Computed values

According to DFT (PBEsol), triangular Ti islands of 10 atoms on the (0001) surface of Ti (P6_3/mmc, no. 194) (unreconstructed, monolayer-high, unfaulted stacking, 6×6 supercell, one with A-type edges (square microfacets) and the other with B-type edges (triangular microfacets)) (remark: not checked against measurements; includes the corners and the periodic images) has an energy of the A-step island relative to the B-step island of 192 meV and an energy difference between A-step and B-step islands (EA − E_B) per atomic spacing of perimeter of 14.3 meV. According to HSE06 on r2SCAN geometries, a Zn atom (neighbours O at 1.94, 1.98, 2.14 and 2.19 Å; nearest metal Ga at 2.70 Å; 6.2 Å from the defect) at an O vacancy holding one H (charge 0; as H on metal; the missing O was bonded to 1 In, 2 Ga and 1 Zn; nearest metals Ga at 1.8 Å, Zn at 2.1 Å, In at 2.3 Å, Ga at 2.4 Å and In at 3.3 Å) in InGaZnO4 in the amorphous state (remark: a learned potential made the glass; it may ionize in a larger cell; this form is never the stable one in HSE06) has an integrated s spin density within the atom's PAW sphere of 0.034 electrons, a spin-up minus spin-down p occupancy of the atom's PAW sphere of 0.031 electrons and a d-orbital spin population in the atom's PAW sphere of 0.010 electrons.